Simulation summary

According to TASK, phosphorus occupying an indium lattice site near the interface of Al2O3 on In-terminated InP(001) (at 0.9 Å into InP off interface 1, the cation-terminated InP (001) upper face bordering Al2O3, with bonds to 2 O and 2 P) (remark: one site in one model; one charge is only metastable; includes a wider rearrangement of the stack; not converged with the cell's size; the same calculation in HSE06 missed its lab check) has a (0/-1) charge transition level above the VBM of InP of 1.79 eV and a (-1/-2) charge transition level above the VBM of InP of 2.07 eV.